DFT results

Within PBEsol ΔSCF on HSE06 geometries, a Si atom (bonded to 3 Si at 2.35 to 2.40 Å; 2.1 Å from the defect's centre; 7.6 Å into the Si from the other interface) at a Si vacancy (charge -1; spin moment 1 μB; 7.5 Å into the Si from the interface) in a stack of pseudomorphic Si0.75Ge0.25 on Si(001) (remark: atoms' shifts narrowly missed their lab check; one small model of the interface; the mean of any spin-split line; includes a move of the unpaired electrons, which photoemission may not show; the frozen core made Si's shifts 12% too large in test molecules) is found to have a change in the same atom's Si 2p binding energy on introducing the defect of -0.83 eV.
A Si atom (bonded to 3 O at 1.74 to 1.93 Å; 3.2 Å from the defect's centre; 1.1 Å into the amorphous SiO2 from the interface) at an O vacancy with 2 La in place of Hf and Zr beside it (charge -2; 0.8 Å into the orthorhombic Hf0.5Zr0.5O2 from the interface) in a stack of orthorhombic Hf0.5Zr0.5O2(100) on amorphous SiO2 was studied in PBEsol ΔSCF on HSE06 geometries (remark: atoms' shifts narrowly missed their lab check; one small model of the interface; the alloy is an ordered stand-in; the frozen core made Si's shifts 12% too large in test molecules), where its change in the same atom's Si 2p binding energy on introducing the defect equals -2.06 eV, its initial-state part of the defect-induced Si 2p BE shift (same atom, with vs. without the defect) equals -1.80 eV and its contribution of final-state screening to the silicon 2p XPS shift compared with the same atom without the defect equals -0.26 eV.
A Si atom (bonded to 1 H at 1.80 Å and 3 C at 1.81 Å; bonded to the added H; 3.8 Å into the 4H-SiC from the interface at the Si face (0001) of 4H-SiC) at interstitial H (charge +1; 2.0 Å into the 4H-SiC from the interface at the Si face (0001) of 4H-SiC) in a stack of nitrogen-containing SiO₂ on the ±(0001) surfaces of 4H-SiC was studied in PBEsol ΔSCF on HSE06 geometries (remark: atoms' shifts narrowly missed their lab check; one small model of the interface; the frozen core made Si's shifts 12% too large in test molecules), where its ΔE_B(Si 2p) relative to the mean E_B inside the 4H-SiC without the defect equals 1.10 eV, its Si 2p ΔBE (initial-state part, ref. mean BE inside 4H-SiC without the defect) equals 1.21 eV and its Si 2p final-state shift with respect to the mean line in the interior of pristine 4H-SiC equals -0.11 eV.
Within r2SCAN ΔSCF on HSE06 geometries, a Si atom (bonded to 4 Si at 2.35 to 2.42 Å; 2.3 Å from the defect's centre; 7.8 Å into the Si from the other interface) at a Si vacancy (charge -1; spin moment 1 μB; 9.3 Å into the Si from the interface) in a stack of (001)Si/Si₃N₄ structure (remark: atoms' shifts narrowly missed their lab check; one small model of the interface; the mean of any spin-split line; the frozen core made Si's shifts 12% too large in test molecules) is found to have a Si 2p core-level binding-energy shift ΔE_B from the average peak position inside the pristine silicon of -0.34 eV.